NaNiPO$_{4}$ (space group Fdd2)
functional: r2SCAN+U
largest altermagnetic splitting: 0.33 eV
mean altermagnetic splitting: 0.042 eV
lead of the best altermagnetic order over the best other: 0.4 meV per magnetic atom

MgO (space group Pm-3n), no spin
functional: r2SCAN+U
calculated band gap: 3.4 eV
expt.: MgO (rock-salt, Fm-3m): band gap = 7.8 eV (approximate)

HgZn$_{2}$In$_{4}$Se$_{9}$ (space group P3m1)
functional: r2SCAN+rVV10
net moment: 0.0 μB/atom

Sb2O5 (space group C2/c)
functional: r2SCAN+U
shear modulus: 89.1 GPa
Young's modulus: 223 GPa

Ca$_{3}$La$_{2}$Fe$_{2}$Nb$_{2}$As$_{2}$N$_{6}$S (space group I4/mmm)
functional: r²SCAN
largest atomic moment: 2.88 μB
magnetisation: 0.00 T
size of the spin polarisation at Fermi level: 0.00 %
lead of parallel spins over the best other order: -333 meV per magnetic atom

CaB$_{2}$O$_{4}$ (space group P2$_{1}$/c)
functional: r²SCAN
energy of formation: -2.9 eV/atom
expt.: CaB2O4 (orthorhombic, Pbcn): formation enthalpy = -2031 kJ/mol

Co$_{2}$Pd$_{5}$GaS$_{2}$ (space group I4/mmm)
functional: r²SCAN
shear modulus: 40 GPa
Young's modulus: 109 GPa

MnO$_{3}$ (space group Pm$\bar{3}$m)
functional: r²SCAN
energy of formation: -0.8 eV/atom

Na$_{2}$CdOF$_{2}$ (space group I4/mmm)
functional: G0W0@HSE06
least direct gap by G0W0 from HSE06: 5.32 eV
excess of the least direct gap over the band gap by G0W0 from HSE06: 2.11 eV

SrPtH$_{3}$ (space group Pm$\bar{3}$m), (211) surface
functional: r²SCAN
surface energy: 0.6 J/m2

CrRu$_{3}$Si$_{4}$ (space group R3)
functional: r²SCAN
largest atomic moment: 2.36 μB
magnetisation: 0.23 T
size of the spin polarisation at Fermi level: 94 %
lead of parallel spins over the best other order: 4 meV per magnetic atom

InVF$_{6}$ (space group R$\bar{3}$)
functional: r²SCAN
volume: 14 Å³/atom

Ba$_{4}$Zr$_{3}$Sn$_{5}$O$_{20}$ (space group R$\bar{3}$m)
functional: r²SCAN
net moment: 0.0 μB/atom

hexagonal MnSb
functional: r²SCAN
shear modulus: 34 GPa
Young's modulus: 84 GPa

In3Ti2N5 (space group Cmc21)
functional: r²SCAN
net moment: 0.0 μB/atom

CaGeBi$_{2}$ (space group I$\bar{4}$2d)
functional: r2SCAN+rVV10
net moment: 0.0 μB/atom

Bi$_{2}$Zn$_{2}$Mn$_{3}$In$_{4}$Te$_{8}$ (space group P$\bar{3}$m1)
functional: r2SCAN+rVV10
energy of formation: -0.3 eV/atom

Ca4P2Te (space group I-42d)
functional: r2SCAN+rVV10
shear modulus: 30 GPa
Young's modulus: 74 GPa

(NH4)3NaLiAl7SnF30 (space group P1)
functional: HSE06
calculated least direct gap: 7.17 eV
density: 2.73 g/cm³
energy above competing phases: 29 meV/atom

MnGa (space group Pmma)
functional: r²SCAN
density: 7.31 g/cm³
energy above competing phases: 23 meV/atom
cohesive energy: 3.25 eV/atom
states at Fermi level: 0.40 per eV per atom

ScHf$_{5}$Nb$_{2}$Mn$_{8}$Fe$_{3}$ (space group P$\bar{6}$m2)
functional: r²SCAN
net moment: 0.2 μB/atom

CaNi$_{2}$Si$_{2}$ (space group I4/mmm)
functional: r²SCAN
density: 4.70 g/cm³
energy above competing phases: -40 meV/atom
cohesive energy: 4.79 eV/atom
states at Fermi level: 0.54 per eV per atom

Zn3O2 (space group Pmc21)
functional: r²SCAN
energy of formation: -1.3 eV/atom

Ga$_{3}$As$_{2}$P (space group Imm2), light: lamp, lifetime: 1, gap: HSE06, bands: semilocal
functional: a photovoltaic cell's simulation (drift-diffusion, with HSE06's gap and AMSET on r2SCAN's bands)
cell efficiency under the lamp: 29.0 %
open-circuit voltage under the lamp: 0.79 V
short-circuit current per watt under the lamp: 468 mA/W
fill factor under the lamp: 78 %